First-principles data

| Crystal | Space group | Functional | Remark | Result |
|---|---|---|---|---|
| hexagonal MoAlN₂ | P6₃/mmc | PET-OMat-S (machine-learned potential) | without LO-TO splitting | highest zone-center phonon 680 cm-1 |
| CsCl-type PtSc | - | PET-OMAD-S (machine-learned potential) | - | shear modulus (Hill average) 40.79 GPa; Young's modulus (Hill average) 111.3 GPa; elastic constant C11 168.4 GPa; elastic constant C12 121.6 GPa; elastic constant C44 59.24 GPa; Poisson's ratio (Hill average) 0.365 |
| tetragonal WZrTe₈ | P422 | PET-OMat-S (machine-learned potential) | - | lowest optical phonon at the zone centre (negative if imaginary) 63.84 cm⁻¹ |
| WC-type niobium nitride | - | DFT-PBE | without LO-TO splitting | highest zone-center phonon 520 cm-1 |